Simulation summary

crystal & symmetry & system & functional & average distance from the impurity site to the 14 nearest atoms [Å] & relative change in mean atomic volume [%] \\
\hline
monoclinic AuCsNH3 & C2/c & Ba atom occupying a Cs lattice site (Ba_Cs), 1 in 8 & r2SCAN meta-GGA & 3.376 & -1.157 \\